Calculated properties

CdI2-type ZrTe2 by r²SCAN+D3(BJ) => a-axis lattice constant 3.985 Å, length of lattice vector c 6.716 Å; vs experiment: a = 3.95 Å (CdI2 type)
2H-MoS2 (P63/mmc), Ge_Mo defect, 1 of 8 replaced by DFT-HSE06 => computed largest energy gap near the Fermi level 0.727 eV, computed energy separation between the highest filled and lowest empty states 0.000 eV
NbCo6Al5 (Cmmm), (010) surface, 12.2 Å film by DFT-PBEsol => near-Fermi-level density of states (DOS, window half-width ≈ 0.2 eV) 0.602 states/eV per atom, largest local magnetic moment (spin contribution) 0.000 Bohr magnetons
Ba2LaTaO6 (R-3), Lu_Ba defect, 1 of 8 replaced by r²SCAN+rVV10+SOC => computed largest energy gap near the Fermi level 4.170 eV, computed energy separation between the highest filled and lowest empty states 0.000 eV
Sc5As2Se2 (Cmce) by DFT-r2SCAN => a-axis lattice constant 13.52 Å, unit-cell parameter b 7.216 Å, length of lattice vector c 7.224 Å
MgSc2Sn2 (P4/mbm) by PET-MAD-S 1.6 (machine-learned potential) => formation energy -0.55 eV per atom
TaWGe (P-62m) by DFT-r2SCAN => near-Fermi-level density of states (DOS, window half-width ≈ 0.2 eV) 0.300 states/eV per atom
Co4Zn4Sn2SiGe (Imm2) by DFT-r2SCAN => volume per atom 15.4 Å³/atom
Fe3Co2Ni7 (Pmmm), Au substituting for Ni (site 4 of 4), 14.3% Au by DFT-PBEsol => near-Fermi-level density of states (DOS, window half-width ≈ 0.4 eV) 0.906 states/eV per atom, spin polarization near the Fermi level -60.44 %, largest local magnetic moment (spin contribution) 2.813 Bohr magnetons
AgCN4H4 (P-1), neutral H vacancy (site 3 of 4), 40-atom cell by DFT (LDA) (remark: doubtful: differences from other cells or methods may come from unequal k-meshes, smearings or other settings) => largest local magnetic moment (spin contribution) 0.582 Bohr magnetons
Ga3AlN3As (Pm) by vdW-DF-C09 (remark: doubtful: it includes the strain energy of another functional's geometry) => formation energy -0.57 eV per atom
YScNi2Zn (Imm2) by DFT-PBEsol (remark: without LO-TO splitting) => ω_max(Γ) 239 cm-1